Calculated properties

When C20H14Cl6Hg3N4 (space group P-1) is calculated with r²SCAN + SOC, the valence spin splitting is 0.00 meV, the valence spin splitting coefficient α is 0.00 eV Å, the conduction spin splitting is 0.00 meV and the conduction spin splitting coefficient α is 0.00 eV Å. We ran r²SCAN+rVV10 shifted to the HSE06 gap on Rb3PaNp3S8 (space group R-3m) and found that its refractive index at 589 nm (across c) is 3.02 and its refractive index at 589 nm (along c) is 2.11. We ran DFT-r2SCAN on V4Rh4Ir5 (space group I4/m) and found that its volume is 13.7 Å³ per atom. When barium americium oxide (BaAmO3) (space group Imma) is calculated with DFT-r2SCAN, the electron mass (along b) is 2.1 m_e, the electron mass (along a) is 2.8 m_e and the electron mass (along c) is 3.1 m_e. When intermetallic Ba8PdAg2Au (space group P2/m) is calculated with DFT-r2SCAN, the electrons per atom (filled shells, Au 5d) is 9.8 and the band centre from the Fermi level (filled shells, Au 5d) is -4.90 eV. When Np2PuS6 (space group Immm) is calculated with DFT-r2SCAN, the formation energy is -1.85 eV per atom. When intermetallic Sc2Cu2Ga (space group Immm) is calculated with DFT-r2SCAN, the electrons per atom (filled shells, Sc 3d) is 1.8, the band centre from the Fermi level (filled shells, Sc 3d) is -1.85 eV, the electrons per atom (filled shells, Cu 3d) is 9.7, the band centre from the Fermi level (filled shells, Cu 3d) is -3.67 eV, the electrons per atom (filled shells, Ga 4s) is 1.3 and the band centre from the Fermi level (filled shells, Ga 4s) is -6.94 eV. When Y4Ni2C5 (space group Pmm2) is calculated with DFT-r2SCAN, the shear modulus is 91.1 GPa, the Young's modulus is 224 GPa, the Poisson ratio is 0.23, the density is 5.67 g/cm³, the hydrostatic bulk modulus is 138 GPa and the universal anisotropy index is 0.11.